A C atom (bonded to 3 H and Si; C-Si 1.85 Å) of intact adsorbed SiMe2(NMe2)2 on bare (010) face of beta-Ga2O3 (adsorbed at a surface density of 0.73 × 10¹⁴ per cm²) was studied in PBEsol ΔSCF on r2SCAN+rVV10 geometries (remark: not checked against measurements; the surface is metastable, as it has a lower form; at best metastable, as a reacted form is lower), where its core-level C 1s binding-energy shift (relative to C bonded to 3 H and Si in gaseous SiMe2(NMe2)2) equals 0.86 eV.
Within HSE, the Ge_Mg defect in rock-salt MgO (μ_tot(q = +1) = 1 μB, μ_tot(q = 0) = 0 μB) (remark: one charge is never the lowest (negative U)) is found to have a transition level above valence band (+1/0) of 3.67 eV and a transition level below conduction band (+1/0) of 2.87 eV.
Within r2SCAN+rVV10, GaN(0001), with NH2 on three in four of the top Ga atoms and NH3 on the rest, after replacing 5.7 NH2 per nm² by Br (1.05 nm² cell) (remark: a rebuilt layer, which a real surface needn't reach; from a provisional projection; the polar slab has an unscreened field) is found to have a mean Br-Ga ICOHP (added Br bonded to 1 Ga) of -5.89 eV and a mean Br-Ga bond order ICOBI (added Br bonded to 1 Ga) of 0.82.
a Ge dangling bond (backed by three O) with added OH near the interface of GeO2 on Ge(001) (3.6 Å into the a-GeO2 from interface 2) was studied in HISS (remark: one site in one model; a nearby site is lower; a lower state of another sort isn't counted; the site was built around H, so may be tight; a lower structure may be missing; not checked against measurements), where its passivation reaction energy (negative if exothermic) exchanging atoms with O2 molecules and H2 molecules (Fermi level at mid-gap of Ge) equals -4.24 eV and its passivation reaction energy (negative if exothermic) from H2O, releasing 1/2 H2 (Fermi level at mid-gap of Ge) equals -1.48 eV.
W at the coincidence interface of Cu(111) with C-terminated 3C-SiC(-1-1-1) (one solute atom per 0.72 nm², matched at 13:9 surface cells, rotated by 13.9°, SiC strained by -1.4% and -1.4%) was studied in r²SCAN (remark: not checked against measurements; an idealized interface, with no sites tried inside the SiC), where its segregation energy from a substitutional site in bulk Cu (negative if bound) (most stable site) equals -0.86 eV.
Within rev-vdW-DF2, the band of the Hf-Cl stretch of Cl bonded to Hf (one mode per cell) at the reacting site before the step O-H* + O-HfCl3* → (O)2HfCl2* + HCl (earlier: HfCl4 binds at O-H and loses Cl as HCl) on hydroxylated monoclinic ZrO2(-111), with 4.5 bridging OH per nm² (1.3 nm² cell) (remark: such values missed their lab check in r2SCAN+rVV10; less sure, as it couples to atoms that were held) is found to have a harmonic wavenumber of 335 cm-1.
Within r2SCAN ΔSCF on r2SCAN+rVV10 geometries, an I atom (bonded to Si) of intact adsorbed SiI4 on Ru(0001), with a quarter layer of O in hcp hollows (2×2) (coverage 0.99 per nm²) (remark: not checked against measurements; at best metastable, as a reacted form is lower) is found to have an initial-state part of the I 3d5/2 shift (relative to I bonded to Si in gaseous SiI4, after adding the adsorbate-free surface's work function) of 0.28 eV.
Within ωB97M-V//ωB97X-D3(BJ), the gas-phase abstraction Ru(EtCp)(dmpd) + F → Ru(cyclo[C(CHCH3)CHCHCHCH])(dmpd) + HF (dmpd: 2,4-dimethylpentadienyl) is found to have a Eckart tunneling factor at the highest transition state (100 °C) of 1, a Eckart tunneling factor at the highest transition state (200 °C) of 1, a Eckart tunneling factor at the highest transition state (300 °C) of 1 and a Eckart tunneling factor at the highest transition state (400 °C) of 1.
the surface reaction MoO2* → MoO* + O* over Si-terminated Mo3Si(110) with a preadsorbed O density of 11.8 per nm² (surface cell area 1.35 nm²) was studied in rev-vdW-DF2 (remark: this method missed its lab check on clean surfaces' barriers; the layer has a lower arrangement that the search missed; the surface itself rearranges; the layer rearranges into a higher form than its reference, and a lower one may exist), where its energy of the transition state less that on the clean surface, both relative to the gas equals 0.71 eV.
a shorted capacitor of wurtzite Zn0.67Mg0.33O (0001) between W-ended WN(0001) electrodes (8 cation planes thick, ordered alloy with zigzag chains of the rarer cation, NiAs-type WN strained to fit the film, single domain) was studied in RPBE on r2SCAN+rVV10 geometries (remark: the same calculation in HSE06 missed its lab check; an interface reacted; carriers spilled into the film in r2SCAN+rVV10, so barriers and fields reflect a pinned band edge, not the interface), where its electron barrier (interface that the polarization points away from) equals -0.63 eV, its electron barrier (interface that the polarization points toward) equals -0.80 eV, its hole barrier (interface that the polarization points away from) equals 2.46 eV and its hole barrier (interface that the polarization points toward) equals 2.63 eV.
Within r²SCAN, an O atom (bonded to 1 In and 2 Ga; 3.09 Å from the defect) at an O vacancy holding one H (charge +1; as H on metal; the missing O was bonded to 2 Ga and 1 Zn; nearest metals Ga at 1.7 Å, Zn at 2.1 Å, Ga at 2.8 Å, Zn at 2.9 Å and In at 3.4 Å) in In-Ga-Zn oxide (amorphous, 2:1:2 metal atomic ratio) (remark: such values missed their lab check; a learned potential made the glass; includes a lasting rearrangement of the glass) is found to have a quadrupole coupling C_Q of ¹⁷O of 5.40 MHz and a field-gradient asymmetry η of 0.39.
An In atom (bonded to 5 O; to 6 O without the defect; 2.27 Å from the defect) at an O vacancy (charge +2; the missing O was bonded to 2 In and 1 Ga; nearest metals Ga at 2.1 Å, In at 2.2 Å, In at 2.3 Å, In at 3.1 Å and Zn at 3.4 Å) in In-Ga-Zn oxide (amorphous, 3:1:1 metal atomic ratio) was studied in r²SCAN (remark: such values missed their lab check, which had only other elements; a learned potential made the glass), where its quadrupole coupling C_Q of ¹¹⁵In equals -195 MHz and its field-gradient asymmetry η equals 0.81.